{"compound": "Ta3AlN4", "space_group": "Pm-3m, no. 221", "method": "DFT-r2SCAN", "reflectance (450 nm) [%]": 86, "reflectance (550 nm) [%]": 92, "reflectance (633 nm) [%]": 93, "reflectance (650 nm) [%]": 93}
{"compound": "GaAg2Mg5", "space_group": "Pbam, no. 55", "method": "DFT-r2SCAN", "colour CIELAB (L*)": 92, "colour CIELAB (a*)": 0.00, "colour CIELAB (b*)": 0.00, "colour CIELAB (C*)": 0.00}
{"compound": "ScNiAs", "space_group": "F-43m", "method": "DFT-r2SCAN", "bulk modulus [GPa]": 127}
{"compound": "C14H7NaO8", "space_group": "P-1, no. 2", "method": "r2SCAN+SOC", "valence spin splitting [meV]": 0.00, "valence spin splitting coefficient α [eV Å]": 0.00, "conduction spin splitting [meV]": 0.00, "conduction spin splitting coefficient α [eV Å]": 0.00}
{"compound": "UTm3K3S8", "space_group": "R-3m, no. 166", "method": "r2SCAN+rVV10 shifted to the HSE06 gap", "refractive index at 589 nm (across c)": 2.18, "refractive index at 589 nm (along c)": 2.02}
{"compound": "SnAs", "space_group": "I4mm, no. 107", "method": "r2SCAN+rVV10", "volume [Å³ per atom]": 25}
{"compound": "Ta6CrGa2", "space_group": "P-62m", "method": "DFT-r2SCAN", "permittivity at 633 nm (ε1)": 2.1, "permittivity at 633 nm (ε2)": 25}
{"compound": "Zn2Au4Ag3", "space_group": "C2/m, no. 12", "method": "DFT-r2SCAN", "volume [Å³ per atom]": 17}
{"compound": "SnRhKO4", "space_group": "Imma, no. 74", "method": "DFT-r2SCAN", "mean electron effective mass [electron masses]": 0.96}
{"compound": "SnSc2S", "space_group": "R3m, no. 160", "method": "DFT-r2SCAN", "nearest neighbours (Sc–S) [Å]": 2.53, "nearest neighbours (Sc–Sn) [Å]": 3.05}
{"compound": "SrY5Mg6", "space_group": "Immm", "method": "DFT-r2SCAN", "magnetisation [T]": 0.004, "spin polarisation at Fermi level [%]": -3}
{"compound": "Ba2RhIrSn4", "space_group": "Amm2", "method": "DFT-r2SCAN", "electrons per atom (filled shells, Sn 5s)": 1.5, "band centre from the Fermi level (filled shells, Sn 5s) [eV]": -7.34, "electrons per atom (filled shells, Sn 5p)": 2.9, "band centre from the Fermi level (filled shells, Sn 5p) [eV]": -2.77}
{"compound": "BiCu2RuO6", "space_group": "C2/c", "method": "r2SCAN+U", "volume [Å³ per atom]": 13}
{"compound": "La2MgCoSb", "space_group": "P4/mmm", "method": "r2SCAN+rVV10", "interband ε2 (3 eV)": 14, "interband ε2 (5 eV)": 8.2}
{"compound": "Pb5TlCl11", "space_group": "C2/m, no. 12", "method": "r2SCAN+rVV10", "energy above hull [meV/atom]": 97, "cohesive energy [eV/atom]": 3.24, "density [g/cm³]": 5.47, "formation energy with spin-orbit coupling [eV/atom]": -1.241}
{"compound": "CrMnLa2O6", "space_group": "P21/c, no. 14", "method": "r2SCAN+U", "energy above hull [meV/atom]": 26, "density [g/cm³]": 6.64}
{"compound": "Zn11YSi", "space_group": "C2/m, no. 12", "method": "DFT-r2SCAN", "electrons per atom (filled shells, Y 4d)": 3.1, "band centre from the Fermi level (filled shells, Y 4d) [eV]": -2.50, "electrons per atom (filled shells, Zn 3d)": 10, "band centre from the Fermi level (filled shells, Zn 3d) [eV]": -8.05, "electrons per atom (filled shells, Si 3p)": 3.9, "band centre from the Fermi level (filled shells, Si 3p) [eV]": -4.56}
{"compound": "Cs2CaCrBr6", "space_group": "C2/m", "method": "r2SCAN+U+rVV10", "nearest neighbours (Cr–Br) [Å]": 2.58, "nearest neighbours (Ca–Br) [Å]": 2.84, "nearest neighbours (Cs–Br) [Å]": 3.76}
{"compound": "Sc6CoBi2", "space_group": "P-62m", "method": "DFT-r2SCAN", "interband ε2 (3 eV)": 13, "interband ε2 (5 eV)": 9.3}
{"compound": "IrYLa2Ca", "space_group": "P4/mmm, no. 123", "method": "DFT-r2SCAN", "states at the Fermi level per eV per atom of its element (Ca 3d)": 0.69, "states at the Fermi level per eV per atom of its element (La 5d)": 1.63, "states at the Fermi level per eV per atom of its element (La 4f)": 0.16, "states at the Fermi level per eV per atom of its element (Y 4d)": 1.28, "states at the Fermi level per eV per atom of its element (Ir 5d)": 0.17}
{"compound": "Cs3Rh2F9", "space_group": "P63/mmc", "method": "DFT-r2SCAN", "field gradient Vzz (Rh) [×10²¹ V/m²]": 0.178, "field gradient's asymmetry (Rh)": 0.00}
{"compound": "Pt4Ni3", "space_group": "R3, no. 146", "method": "DFT-r2SCAN", "field gradient Vzz (Ni) [×10²¹ V/m²]": 1.62, "field gradient's asymmetry (Ni)": 0.36, "quadrupole coupling size (Ni) [MHz]": 6.35, "highest NQR line (Ni) [MHz]": 3.24}
{"compound": "PtRhFeTi", "space_group": "I-4m2, no. 119", "method": "DFT-r2SCAN", "unscreened plasma energy of free electrons [eV]": 4.99, "least unscreened plasma energy over polarisations [eV]": 4.60, "lowest plasmon [eV]": 11.55, "sunlight absorbed by an opaque piece [%]": 41, "daylight through a 10 nm film [%]": 12, "width of hyperbolic range [eV]": 0.00}
{"compound": "SnTa2Zr", "space_group": "Cmcm, no. 63", "method": "DFT-r2SCAN", "reflectance (450 nm) [%]": 48, "reflectance (550 nm) [%]": 51, "reflectance (633 nm) [%]": 52, "reflectance (650 nm) [%]": 53}
{"compound": "Y6AgSe5", "space_group": "C2/m", "method": "DFT-r2SCAN", "unscreened plasma energy of free electrons [eV]": 2.49, "least unscreened plasma energy over polarisations [eV]": 2.19, "lowest plasmon [eV]": 14.90, "plasmonic quality −ε1/ε2 at 633 nm": 0.69, "sunlight absorbed by an opaque piece [%]": 47, "daylight through a 10 nm film [%]": 53}
{"compound": "Y2ScInN", "space_group": "P4/mmm", "method": "DFT-r2SCAN", "resistivity times mean free path along worst axis [×10⁻¹⁶ Ω m²]": 22.0}
{"compound": "Cs3NaCd2F9", "space_group": "P-3m1", "method": "DFT-HSE06", "computed band gap [eV]": 0.0}
{"compound": "Sn8PdSr2", "space_group": "P4/mmm, no. 123", "method": "DFT-r2SCAN", "resistivity times mean free path along worst axis [×10⁻¹⁶ Ω m²]": 23.7}
{"compound": "AgPd6Ba2B", "space_group": "R-3m, no. 166", "method": "DFT-r2SCAN", "resistivity times mean free path along worst axis [×10⁻¹⁶ Ω m²]": 37.5}
{"compound": "MnTa5", "space_group": "C2/m, no. 12", "method": "DFT-r2SCAN", "absorption of a small sphere in water (400 to 700 nm) [μm²/μm³]": 12, "absorption of a small sphere in water (700 to 1350 nm) [μm²/μm³]": 4.8}
{"compound": "La4SnSb2Te", "space_group": "I-4m2", "method": "r2SCAN+rVV10", "colour CIELAB (L*)": 66, "colour CIELAB (a*)": 1, "colour CIELAB (b*)": 0.00, "colour CIELAB (C*)": 1}
{"compound": "Na2Cr(CO3)(PO4)", "space_group": "P21/m", "method": "r2SCAN+U", "mean Bader basin volume (Na) [Å³]": 8.4, "mean Bader basin volume (Cr) [Å³]": 8.1, "mean Bader basin volume (C) [Å³]": 3.4, "mean Bader basin volume (P) [Å³]": 2.8, "mean Bader basin volume (O) [Å³]": 15.9}